Relaxed structures from a DFT study of interstitial Li at the B core of the 90° Shockley partial in BAs (F-43m)

They can include metastable forms and reference structures, such as a clean host or a free molecule. Learned potentials proposed many of the starting structures, and made any amorphous part.

The defect in the dipole's cell (As288B288Li, charge +3), relaxed in r2SCAN:
577
Lattice="16.5858 -16.6472 0.0114 18.557 16.6472 -0.0169 0 0 13.5337" pbc="T T T"
As 17.324 -14.201 0.025
B 19.241 -13.494 0.024
As 13.283 -11.441 0.018
As 19.149 -11.42 0.016
B 15.235 -10.738 0.018
B 21.069 -10.704 0.01
As 9.28 -8.683 0.018
As 15.201 -8.654 0.014
As 21.039 -8.647 0.007
B 17.158 -7.966 0.012
As 17.18 -5.887 0.011
As 22.987 -5.914 0.002
B 24.932 -5.258 0.018
B 7.254 -5.181 0.012
B 13.261 -5.186 0.008
B 19.142 -5.202 0.007
As 24.965 -3.207 0.029
As 7.16 -3.091 0.004
As 13.359 -3.098 0.009
As 19.228 -3.125 0.008
B 3.215 -2.428 0.026
B 15.368 -2.41 0.009
B 21.198 -2.447 -0.001
As 15.592 -0.335 0.021
B 0.985 0.357 0.034
B 17.571 0.354 0.003
As 17.801 2.429 0.007
As 29.995 2.377 0.017
As 6.488 2.492 0.007
As 12.075 2.595 0.019
B 25.824 3.015 0.036
B 19.788 3.12 0.004
B 31.937 3.128 0.011
B 14.016 3.186 0.006
As 25.848 5.133 0.017
As 14.084 5.237 0.007
As 19.894 5.197 0.006
B 27.839 5.843 0.006
B 16.027 5.907 0.004
B 21.875 5.875 0.009
As 10.25 7.981 -0.008
As 16.056 7.969 0.005
As 21.906 7.963 0.007
B 12.192 8.639 0.013
B 17.998 8.661 0.003
B 23.875 8.651 0.012
As 12.182 10.678 0.03
As 17.977 10.735 0.002
As 23.855 10.748 0.005
B 14.106 11.375 -0.005
B 19.916 11.433 0.003
As 19.835 13.512 0.003
B 15.942 14.181 -0.006
B 26.907 -2.581 0.109
Li 11.048 -1.361 0.06
As 2.984 -0.335 0.066
B 6.723 0.398 0.083
B 11.647 0.638 0.31
As 27.216 -0.586 0.414
B 9.953 0.578 0.989
As 29.491 -0.556 1.544
As 9.331 2.548 1.522
As 10.267 -3.072 1.642
B 7.363 5.968 1.642
As 14.405 -14.212 1.712
B 16.334 -13.499 1.715
As 16.233 -11.425 1.709
As 22.037 -11.395 1.693
B 12.254 -10.785 1.708
B 18.17 -10.73 1.706
As 12.236 -8.674 1.702
As 18.135 -8.656 1.702
As 23.93 -8.648 1.677
B 8.287 -7.974 1.712
B 14.209 -7.972 1.706
B 20.077 -7.962 1.699
B 25.874 -8.001 1.694
As 25.872 -5.973 1.704
As 8.28 -5.854 1.702
As 14.231 -5.876 1.708
As 20.095 -5.895 1.699
B 10.274 -5.169 1.658
B 16.212 -5.194 1.704
B 22.044 -5.218 1.695
As 4.237 -3.103 1.721
As 16.301 -3.111 1.709
As 22.113 -3.15 1.696
B 29.701 -2.582 1.696
B 24.065 -2.49 1.713
B 6.194 -2.365 1.736
B 12.4 -2.363 1.697
B 18.288 -2.425 1.699
As 24.24 -0.407 1.681
As 18.49 -0.349 1.691
B 20.489 0.344 1.666
B 33.23 0.349 1.685
B 14.722 0.373 1.726
As 20.749 2.414 1.689
As 3.637 2.457 1.709
As 14.911 2.45 1.703
B 28.87 2.982 1.705
B 16.871 3.129 1.7
B 22.782 3.076 1.692
B 5.519 3.195 1.69
B 11.182 3.318 1.687
As 28.826 5.119 1.697
As 16.971 5.203 1.697
As 22.86 5.168 1.697
As 11.204 5.32 1.694
B 24.859 5.831 1.718
B 13.146 5.938 1.697
B 18.932 5.892 1.697
As 13.16 7.976 1.704
As 18.968 7.971 1.697
As 24.875 7.95 1.705
B 15.093 8.658 1.696
B 20.927 8.662 1.697
As 15.073 10.715 1.697
As 20.909 10.748 1.697
B 16.996 11.42 1.693
B 22.864 11.455 1.699
As 16.918 13.49 1.688
B 18.831 14.202 1.692
As 18.615 16.295 1.698
B 27.804 -5.319 1.753
As 27.798 -3.291 1.798
As 12.76 -0.259 1.789
B 3.959 0.377 1.77
As 26.738 2.316 1.777
As 6.023 -0.267 1.872
B 26.195 0.285 1.94
As 9.85 -0.24 3.03
B 8.353 3.275 3.25
B 9.386 -2.301 3.313
As 32.277 -0.381 3.344
B 23.306 0.307 3.343
B 30.236 0.312 3.316
As 8.329 5.3 3.312
As 17.328 -14.2 3.406
B 19.243 -13.49 3.408
As 13.279 -11.448 3.398
As 19.147 -11.421 3.398
B 15.233 -10.743 3.398
B 21.07 -10.72 3.391
As 9.278 -8.687 3.402
As 15.201 -8.659 3.396
As 21.035 -8.662 3.389
B 11.249 -7.963 3.391
B 17.158 -7.969 3.394
B 22.968 -7.981 3.375
As 17.18 -5.89 3.393
As 22.972 -5.94 3.385
As 11.258 -5.848 3.379
B 24.914 -5.316 3.389
B 13.25 -5.164 3.397
B 19.141 -5.203 3.39
B 7.306 -5.116 3.403
As 24.928 -3.297 3.396
As 30.64 -3.207 3.408
As 13.315 -3.066 3.418
As 19.226 -3.128 3.389
As 7.287 -2.977 3.4
B 3.198 -2.432 3.405
B 15.345 -2.405 3.403
B 21.188 -2.444 3.384
As 21.355 -0.367 3.369
As 2.968 -0.338 3.417
As 15.568 -0.33 3.443
B 0.994 0.359 3.394
B 11.789 0.404 3.449
B 17.574 0.355 3.408
As 17.806 2.429 3.392
As 23.717 2.365 3.413
As 29.964 2.386 3.378
As 12.03 2.491 3.373
As 6.468 2.556 3.395
B 13.981 3.145 3.39
B 19.795 3.117 3.384
B 31.925 3.118 3.379
As 25.843 5.128 3.435
As 14.067 5.213 3.388
As 19.898 5.198 3.387
B 27.838 5.835 3.398
B 16.017 5.892 3.387
B 21.882 5.879 3.387
B 10.251 5.973 3.377
As 10.25 7.997 3.387
As 16.05 7.959 3.387
As 21.916 7.973 3.387
B 12.196 8.639 3.4
B 17.993 8.655 3.387
B 23.891 8.671 3.392
As 12.188 10.672 3.42
As 17.973 10.73 3.385
As 23.884 10.783 3.387
B 14.103 11.384 3.395
B 19.911 11.428 3.386
As 19.826 13.506 3.383
B 15.939 14.182 3.378
B 26.826 -2.593 3.507
B 25.814 3.009 3.478
B 6.921 0.561 3.693
As 26.513 -0.59 3.814
B 8.567 0.554 4.401
As 24.226 -0.564 4.927
As 9.192 2.521 4.927
B 33.221 0.348 5.048
B 7.371 5.954 5.029
As 14.39 -14.215 5.091
B 16.326 -13.505 5.096
As 16.228 -11.429 5.093
As 22.034 -11.387 5.09
B 12.279 -10.752 5.091
B 18.166 -10.735 5.09
As 12.251 -8.657 5.082
As 18.13 -8.661 5.087
As 23.934 -8.651 5.064
B 8.288 -7.97 5.093
B 14.217 -7.961 5.086
B 20.071 -7.972 5.081
B 25.872 -7.985 5.086
As 25.872 -5.954 5.095
As 14.237 -5.872 5.085
As 20.085 -5.909 5.082
As 8.289 -5.848 5.09
B 27.808 -5.305 5.122
B 16.217 -5.194 5.084
B 22.029 -5.241 5.076
B 10.272 -5.131 5.07
As 22.082 -3.191 5.076
As 4.22 -3.12 5.088
As 16.308 -3.114 5.087
As 10.29 -3.009 5.051
B 24.022 -2.577 5.073
B 29.661 -2.505 5.087
B 6.157 -2.368 5.088
B 18.294 -2.424 5.081
B 12.335 -2.345 5.123
As 29.479 -0.411 5.055
As 18.501 -0.348 5.091
B 20.479 0.349 5.07
B 3.844 0.373 5.124
B 14.582 0.374 5.143
As 14.891 2.444 5.09
As 20.736 2.421 5.082
As 3.633 2.464 5.09
B 16.863 3.122 5.08
B 22.752 3.099 5.083
B 28.953 3.087 5.097
B 5.525 3.214 5.09
B 11.13 3.181 5.059
As 11.176 5.24 5.063
As 16.968 5.2 5.08
As 22.85 5.183 5.085
As 28.877 5.174 5.085
B 13.123 5.902 5.079
B 18.931 5.887 5.078
B 24.847 5.857 5.102
As 13.148 7.953 5.087
As 18.967 7.967 5.078
As 24.872 7.964 5.088
B 15.088 8.639 5.078
B 20.926 8.656 5.08
As 15.074 10.696 5.078
As 20.906 10.741 5.077
B 16.995 11.417 5.076
B 22.858 11.443 5.078
As 16.921 13.493 5.071
B 18.837 14.202 5.074
As 18.628 16.296 5.062
As 27.797 -3.273 5.159
As 5.795 -0.285 5.174
As 12.502 -0.256 5.242
As 26.986 2.349 5.166
B 27.53 0.308 5.328
As 8.673 -0.268 6.406
B 9.135 -2.33 6.669
As 21.435 -0.376 6.727
As 32.355 -0.373 6.748
B 23.486 0.307 6.699
B 30.414 0.306 6.716
As 23.756 2.375 6.745
B 8.349 3.255 6.659
As 8.32 5.284 6.716
B 10.25 5.949 6.75
As 17.325 -14.201 6.791
B 19.242 -13.495 6.791
As 13.283 -11.441 6.785
As 19.149 -11.42 6.783
B 15.235 -10.737 6.785
B 21.069 -10.704 6.776
As 9.281 -8.68 6.786
As 15.201 -8.653 6.781
As 21.038 -8.647 6.774
B 11.254 -7.966 6.77
B 17.158 -7.966 6.779
B 22.976 -7.964 6.758
As 11.271 -5.858 6.753
As 17.179 -5.886 6.778
As 22.986 -5.915 6.769
B 24.932 -5.258 6.785
B 7.258 -5.172 6.779
B 13.261 -5.175 6.775
B 19.141 -5.202 6.774
As 24.965 -3.207 6.796
As 30.641 -3.223 6.762
As 7.188 -3.079 6.772
As 13.344 -3.087 6.776
As 19.227 -3.125 6.775
B 3.215 -2.428 6.793
B 15.356 -2.413 6.775
B 21.198 -2.448 6.766
As 2.985 -0.335 6.832
As 15.581 -0.336 6.787
B 0.985 0.357 6.8
B 6.743 0.394 6.846
B 17.564 0.353 6.769
As 17.799 2.428 6.774
As 29.995 2.377 6.784
As 6.489 2.488 6.773
As 12.069 2.557 6.787
B 25.824 3.016 6.803
B 19.786 3.119 6.771
B 31.937 3.128 6.778
B 14.005 3.18 6.773
As 25.849 5.134 6.784
As 14.08 5.232 6.774
As 19.893 5.197 6.773
B 27.839 5.845 6.773
B 16.024 5.904 6.771
B 21.875 5.876 6.776
As 10.25 7.98 6.758
As 16.055 7.967 6.772
As 21.908 7.964 6.774
B 12.192 8.639 6.779
B 17.997 8.66 6.77
B 23.876 8.654 6.779
As 12.182 10.678 6.797
As 17.977 10.735 6.769
As 23.859 10.752 6.773
B 14.105 11.374 6.762
B 19.916 11.433 6.77
As 19.835 13.513 6.77
B 15.942 14.18 6.76
B 26.907 -2.581 6.875
B 11.607 0.573 7.058
As 27.216 -0.586 7.181
B 9.953 0.565 7.756
As 29.491 -0.556 8.311
As 9.327 2.54 8.291
As 23.93 -8.648 8.444
B 10.279 -5.128 8.418
As 10.304 -3.009 8.354
B 12.383 -2.349 8.447
As 24.24 -0.407 8.447
B 20.489 0.344 8.431
B 11.18 3.309 8.445
B 7.364 5.967 8.408
As 14.405 -14.212 8.479
B 16.334 -13.499 8.482
As 16.233 -11.425 8.476
As 22.037 -11.395 8.459
B 12.254 -10.784 8.475
B 18.17 -10.731 8.473
As 12.235 -8.672 8.467
As 18.135 -8.656 8.469
B 8.29 -7.966 8.478
B 14.209 -7.969 8.474
B 20.077 -7.963 8.466
B 25.874 -8.002 8.46
As 25.872 -5.973 8.47
As 14.23 -5.873 8.472
As 20.095 -5.895 8.466
As 8.29 -5.841 8.465
B 27.804 -5.32 8.52
B 16.211 -5.194 8.471
B 22.044 -5.218 8.462
As 22.113 -3.15 8.463
As 4.24 -3.102 8.486
As 16.298 -3.111 8.473
B 29.701 -2.582 8.463
B 24.065 -2.49 8.48
B 6.198 -2.365 8.495
B 18.287 -2.425 8.465
As 12.736 -0.278 8.524
As 18.49 -0.349 8.454
B 33.23 0.349 8.452
B 3.962 0.377 8.536
B 14.701 0.369 8.489
As 26.739 2.316 8.544
As 14.906 2.446 8.466
As 20.749 2.414 8.455
As 3.637 2.457 8.476
B 28.87 2.983 8.472
B 16.868 3.127 8.466
B 22.783 3.077 8.458
B 5.521 3.194 8.454
As 28.827 5.12 8.463
As 16.97 5.202 8.463
As 22.861 5.169 8.464
As 11.204 5.313 8.457
B 24.86 5.834 8.485
B 13.145 5.937 8.462
B 18.931 5.892 8.463
As 13.159 7.975 8.47
As 18.968 7.971 8.463
As 24.878 7.955 8.471
B 15.093 8.657 8.463
B 20.927 8.663 8.464
As 15.073 10.714 8.464
As 20.91 10.749 8.463
B 16.996 11.42 8.46
B 22.865 11.456 8.465
As 16.917 13.49 8.454
B 18.831 14.201 8.459
As 18.615 16.295 8.465
As 27.798 -3.291 8.565
As 6.027 -0.266 8.632
B 26.195 0.285 8.707
As 9.848 -0.236 9.791
B 9.392 -2.298 10.046
B 8.353 3.276 10.012
B 22.968 -7.982 10.142
As 11.258 -5.842 10.133
As 21.355 -0.367 10.135
As 32.277 -0.381 10.111
B 23.306 0.307 10.109
B 30.236 0.312 10.083
As 29.964 2.386 10.145
As 12.03 2.494 10.131
B 31.925 3.118 10.146
As 8.328 5.299 10.079
B 10.251 5.971 10.139
As 19.826 13.506 10.149
B 15.939 14.182 10.144
As 17.328 -14.2 10.173
B 19.243 -13.49 10.174
As 13.279 -11.447 10.165
As 19.147 -11.421 10.165
B 15.233 -10.743 10.165
B 21.07 -10.721 10.157
As 9.278 -8.685 10.166
As 15.201 -8.659 10.162
As 21.035 -8.662 10.156
B 11.249 -7.96 10.154
B 17.158 -7.969 10.161
As 17.18 -5.89 10.159
As 22.972 -5.941 10.152
B 24.914 -5.316 10.156
B 13.25 -5.163 10.166
B 19.141 -5.203 10.157
B 7.308 -5.114 10.165
As 24.928 -3.297 10.163
As 30.64 -3.207 10.174
As 13.315 -3.064 10.164
As 19.226 -3.128 10.154
As 7.29 -2.976 10.158
B 3.198 -2.432 10.168
B 15.345 -2.405 10.17
B 21.188 -2.444 10.151
As 2.968 -0.337 10.182
As 15.572 -0.329 10.197
B 0.994 0.359 10.16
B 11.792 0.41 10.19
B 17.576 0.355 10.171
As 17.807 2.43 10.156
As 23.717 2.366 10.18
As 6.467 2.557 10.16
B 25.814 3.009 10.245
B 13.982 3.147 10.153
B 19.796 3.118 10.15
As 25.843 5.128 10.202
As 14.067 5.214 10.153
As 19.899 5.198 10.153
B 27.838 5.836 10.164
B 16.017 5.892 10.153
B 21.882 5.879 10.154
As 10.25 7.996 10.152
As 16.05 7.959 10.153
As 21.916 7.973 10.153
B 12.196 8.639 10.166
B 17.993 8.656 10.154
B 23.891 8.672 10.158
As 12.188 10.672 10.187
As 17.973 10.73 10.152
As 23.886 10.784 10.152
B 14.103 11.384 10.162
B 19.911 11.428 10.152
B 26.826 -2.593 10.273
B 6.918 0.561 10.456
As 26.513 -0.59 10.58
B 8.564 0.557 11.157
As 24.226 -0.564 11.694
As 9.191 2.524 11.693
As 12.251 -8.658 11.846
As 23.934 -8.651 11.831
B 20.071 -7.972 11.848
As 14.238 -5.874 11.849
As 20.086 -5.909 11.849
B 10.273 -5.152 11.834
B 22.029 -5.241 11.842
As 22.082 -3.19 11.843
As 10.27 -3.041 11.779
B 24.022 -2.577 11.839
B 6.153 -2.368 11.846
B 18.296 -2.424 11.848
As 29.479 -0.411 11.822
B 20.479 0.349 11.836
B 33.221 0.349 11.814
As 20.736 2.421 11.848
B 16.869 3.126 11.846
B 22.752 3.099 11.85
B 11.129 3.185 11.817
As 11.176 5.244 11.827
As 16.97 5.203 11.846
B 13.124 5.903 11.845
B 18.933 5.889 11.845
B 7.371 5.955 11.796
As 18.968 7.967 11.845
B 15.088 8.639 11.845
B 20.926 8.656 11.846
As 15.074 10.696 11.844
As 20.905 10.741 11.843
B 16.995 11.418 11.843
B 22.858 11.442 11.843
As 16.922 13.493 11.838
B 18.838 14.202 11.841
As 18.628 16.296 11.828
As 14.39 -14.215 11.858
B 16.326 -13.505 11.863
As 16.228 -11.429 11.859
As 22.034 -11.387 11.857
B 12.279 -10.752 11.857
B 18.166 -10.735 11.857
As 18.13 -8.661 11.854
B 8.287 -7.974 11.859
B 14.218 -7.963 11.853
B 25.873 -7.985 11.852
As 25.872 -5.955 11.862
As 8.284 -5.854 11.853
B 27.808 -5.305 11.889
B 16.218 -5.194 11.851
As 27.797 -3.273 11.926
As 4.216 -3.12 11.852
As 16.31 -3.115 11.851
B 29.661 -2.506 11.854
B 12.354 -2.347 11.874
As 5.791 -0.284 11.937
As 18.503 -0.348 11.855
B 3.841 0.374 11.89
B 14.619 0.385 11.904
As 26.986 2.349 11.933
As 3.632 2.464 11.857
As 14.899 2.454 11.853
B 28.953 3.086 11.864
B 5.523 3.214 11.856
As 22.85 5.182 11.851
As 28.877 5.174 11.851
B 24.846 5.856 11.869
As 13.148 7.954 11.853
As 24.871 7.963 11.854
As 12.558 -0.219 11.963
B 27.53 0.308 12.095
As 8.649 -0.259 13.167
B 9.089 -2.364 13.428
B 8.348 3.256 13.424
B 11.254 -7.973 13.537
B 22.976 -7.964 13.525
As 11.271 -5.868 13.519
As 30.641 -3.222 13.529
As 21.434 -0.376 13.494
As 32.355 -0.373 13.515
B 23.485 0.307 13.466
B 30.414 0.306 13.482
As 23.755 2.375 13.512
As 8.32 5.285 13.483
B 10.25 5.95 13.517
